DFT results

Q: What does LAK ΔSCF on r²SCAN geometries give for a Hf atom (bonded to 7 O at 2.07 to 2.37 Å; 5.5 Å into the amorphous HfO2 from the electrode's outer plane) in a stack of Pt/a-HfO2/Pt junction with (111)-oriented electrodes (remark: atoms' shifts narrowly missed their lab check; one small model of the interface; the stack has a lower, rebuilt form; the oxide's binding energies are probably too high)?
A: The Hf 4f binding energy relative to gas-phase HfF4 (solid referenced to the Fermi level, gas to the vacuum level) is -8.93 eV.

Q: What does r²SCAN+rVV10 give for SiH3(NiPr2) adsorbed on bare MgO(100) (coverage 0.71 per nm², intact) (remark: not checked against measurements)?
A: The adsorption energy E_ads (negative = exothermic) is -1.09 eV.

Task: estimate the scalar-relativistic r²SCAN result for an isolated pair of neutral O and Ga atoms (lowest electronic state found, spin-unrestricted).
Answer: net number of unpaired spins at a separation of 0.9 Å 1, net number of unpaired spins at a separation of 1 Å 1, net number of unpaired spins at a separation of 1.1 Å 1, net number of unpaired spins at a separation of 1.2 Å 1, net number of unpaired spins at a separation of 1.3 Å 1 and net number of unpaired spins at a separation of 1.4 Å 1

Q: What does DFT-HSE06 give for O vacancy with added N near the amorphous HfO2/amorphous InGaZn4O7 interface (1.8 Å into the amorphous InGaZn4O7 from interface 1) (remark: one site in one model; this method missed its lab check)?
A: The a_iso (14N, atom with the most spin, q = +2) is 36.3 MHz.

Q: What does RPBE//r²SCAN+rVV10 give for the reaction Zr(CH3)* + F* + Al(CH3)3(g) → Zr(CH3)2* + AlF(CH3)2(g) at a top Zr atom (originally bonded to 6 F) on amorphous ZrF4 (1.39 nm² cell) (remark: not checked against measurements; one site of one small amorphous model)?
A: The reaction energy for uptake of the ligand is 0.38 eV.

Task: estimate the DD-RSH-CAM result for In substituting for Sn (In_{Sn}) in romarchite (SnO) (remark: this method missed its lab check).
Answer: upper limit of the stable charge-state range 0.00 e and lower end of the stable charge-state range -1 e

Q: What does scalar-relativistic PBE0 give for the Sc–Cu pair (neutral atoms, isolated) (lowest electronic state found, relative to the separate atoms) (remark: not checked against measurements)?
A: The two-body interaction energy at 1.1 Å separation is 45.06 eV, the two-body interaction energy at 1.2 Å separation is 28.01 eV, the two-body interaction energy at 1.3 Å separation is 17.42 eV, the two-body interaction energy at 1.4 Å separation is 10.86 eV, the two-body interaction energy at 1.5 Å separation is 6.775 eV and the two-body interaction energy at 1.6 Å separation is 4.187 eV.

Task: estimate the DFT-r2SCAN result for the F-43m InP host with silicon incorporated at 3.7% of the phosphorus lattice positions (7.3×10²⁰ cm⁻³) (periodic array of neutral dopants, at the undoped r2SCAN+rVV10 lattice, no spin-orbit coupling) (remark: the same calculation in HSE06 missed its lab check).
Answer: calculated energy gap change of the dopant-free host with an equal number of holes in a homogeneous neutralizing background 0.014 eV, absorption-edge blueshift for the pristine host with as many holes and a uniform compensating background 0.373 eV, m*h,opt of the undoped host at matched carrier density with jellium compensation 0.520 m0 and unscreened Drude plasma frequency of the pure host with equivalent jellium-compensated hole doping 1.39 eV